PBE0-D3(BJ)//ωB97X-D3(BJ) gives the gas-phase ion-pair formation e⁻ + ZrCl(NH2)2 → Zr(NH2)2⁺ + Cl⁻ + e⁻ (remark: not checked against measurements) a 0 K thermochemical threshold energy of 7.88 eV.
r2SCAN on r2SCAN+rVV10 geometries gives a C atom (in C4F4; bonded to 2 C, and to Ni and Al of the surface) of reacted hexafluorobutadiene (split into 2 × F (on Al) and C4F4 (on Al and Ni)) on bare NiAl(110) surface (θ = 1.08 nm⁻²) (remark: other products may be lower) a ground-state QTAIM charge of C of -0.20 e, a Bader charge of C with the core hole (hole charge included) of -1.29 e and a Bader electrons gained by the adsorbate upon core-hole creation (overestimates the charge transfer) of 0.70.
scalar-relativistic MP2 predicts that an isolated pair of neutral Ru and Tl atoms (lowest electronic state found, head-on collision, by centre-of-mass energy) (remark: not checked against measurements; lacks spin-orbit coupling, which matters here; less sure, as one determinant describes the pair poorly; far from CCSD(T), as second order isn't enough) has a distance of closest approach at 10 eV of 1.741 Å.
r2SCAN+rVV10 gives the reaction Si-H* + Si2Cl6 → Si-Cl* + SiH(SiCl3)Cl2 (ligand's swap with surface hydrogen; SiCl3 = trichlorosilyl) on hydrogen-passivated Si(100)-2×1 surface with one H bonded to each dimer Si atom (cell area 1.18 nm²) a change in the slab's outward dipole per supercell on going from the initial surface to the saddle point of -0.38 e Å, a TS partial charge on the reacting H atom (Hirshfeld partitioning) of -0.09 e, a TS partial charge on the reacting Cl atom (Hirshfeld partitioning) of -0.10 e and an outward dipole moment change Δμ per cell after the reaction step, relative to the surface before it, excluding any gas-phase product of -0.13 e Å.
r2SCAN+rVV10 predicts that the (001) surface of anatase (I41/amd) TiO2 (with water at a chemical potential of -1.5 eV from a free molecule's energy at 0 K, lowest termination found) (remark: not checked against measurements) has a surface energy of 1.36 J/m² and a water coverage of 0 H2O per nm².
ωB97M-V/SMD//B3LYP-D4 with no outer waters gives the aqueous conversion of [Cu(C5H8NO2)(H2O)] (distorted T-shaped, singlet, ligand bound by 1 amine N and 1 carboxyl O) to [Cu(C5H8NO2)(H2O)2] (seesaw, singlet, ligand bound by 1 amine N and 1 carboxyl O) (balanced by liquid water; ligand, in any protonation state: L-prolinate) (remark: not checked against measurements) a ΔG°(25 °C) of 14.6 kJ/mol.
ωB97M-V//r2SCAN+rVV10 with a CCSD(T) cluster correction gives the reaction SiHSiH3(g) + H* → SiH2(SiH3)* (insertion in a surface bond) at a surface Ge atom on H-covered Ge(001)-2×1 (2.56 nm² cell) (remark: not checked against measurements; a structure isn't fully relaxed) a reaction energy relative to the separated reactants of -3.01 eV.
r2SCAN+rVV10//rev-vdW-DF2 gives HCO on Ru(101̄5) (remark: the same calculation in rev-vdW-DF2 missed its lab check) a formation energy referenced to gas-phase CH₄, H₂O and H₂ of 0.65 eV.